[rev-vdW-DF2 on r2SCAN+rVV10 geometries] single Cs atom on freestanding 1H-phase MoTe2 monolayer with two Te vacancies on opposite faces at nearest sites (remark: not checked against measurements): barrier to pass through the sheet from where it lands = 2.63 eV
[rev-vdW-DF2 on r2SCAN+rVV10 geometries] system of one Cl atom and a single unsupported 1H-WSe2 sheet without defects (remark: r2SCAN+rVV10 missed the one such barrier measured; bonds of the sheet break open; new bonds form within the sheet; the atom probably desorbs more easily than it passes; partly strain, at r2SCAN+rVV10's lattice constant): barrier to pass through the sheet from where it lands = 6.47 eV
[RPBE-D3(0) on r2SCAN+rVV10 geometries] one S atom on free-standing graphene with a trivacancy (remark: r2SCAN+rVV10 missed the one such barrier measured; bonds of the sheet break open; only between two bound sites, not for getting free; the top is a crossing of two spin states, not a saddle; leaving the opening costs more; partly strain, at r2SCAN+rVV10's lattice constant): barrier to pass through the sheet from where it lands = 0.69 eV
[RPBE-D3(0) on r2SCAN+rVV10 geometries] atomic hydrogen (one atom) on freestanding 1L 1H-WSe2 with one vacancy in the top Se sublayer (remark: r2SCAN+rVV10 missed the one such barrier measured; the highest hop lies on one face, not in the crossing; partly strain, at r2SCAN+rVV10's lattice constant): barrier to pass through the sheet from where it lands (from above) = 2.33 eV, barrier to pass through the sheet from where it lands (from below) = 0.18 eV, energy relative to the free atom (at the transition state for passing through) = -0.13 eV, energy relative to ½ H2 (at the transition state for passing through) = 2.15 eV
[HSE06-D3(BJ) on r2SCAN+rVV10 geometries] one Se atom on free-standing single-layer 1H-MoS2 with an opposite-face S divacancy of minimal separation (remark: r2SCAN+rVV10 missed the one such barrier measured; bonds of the sheet break open; only between two bound sites, not for getting free; assumes that the spin changes freely; partly strain, at r2SCAN+rVV10's lattice constant): barrier to pass through the sheet from where it lands = 3.27 eV
[RPBE on r2SCAN+rVV10 geometries] single K adatom on suspended single-layer 1H-MoS2 in which one vertical S pair is replaced by O (remark: not checked against measurements): barrier to pass through the sheet from where it lands = 9.76 eV
[rev-vdW-DF2 on r2SCAN+rVV10 geometries] one Si atom on defective freestanding ML h-BN (single V_B) (remark: r2SCAN+rVV10 missed the one such barrier measured; only between two bound sites, not for getting free; leaving the opening costs more; partly strain, at r2SCAN+rVV10's lattice constant): barrier to pass through the sheet from where it lands = 2.11 eV
[r2SCAN+rVV10] one Br atom on free-standing graphene with a six-atom hole (one ring) (remark: r2SCAN+rVV10 missed the one such barrier measured; a lower site may be missing; the atom falls into the opening, which then holds it; a hop in from further out wasn't calculated; leaving the opening costs more): barrier to pass through the sheet from where it lands = 0.00 eV
[r2SCAN+rVV10] one Se atom on a free-standing hexagonal BN monolayer with one N atom and its three nearest neighbours removed and each of the 6 pore-edge atoms saturated by one H (remark: r2SCAN+rVV10 missed the one such barrier measured; the atom probably desorbs more easily than it passes): barrier to pass through the sheet from where it lands = 1.62 eV
[rev-vdW-DF2 on r2SCAN+rVV10 geometries] single N atom on suspended graphene containing a Stone–Wales defect (remark: r2SCAN+rVV10 missed the one such barrier measured; bonds of the sheet break open; a trap on the path costs more to leave; only between two bound sites, not for getting free; leaving the opening costs more; partly strain, at r2SCAN+rVV10's lattice constant): barrier to pass through the sheet from where it lands = 1.29 eV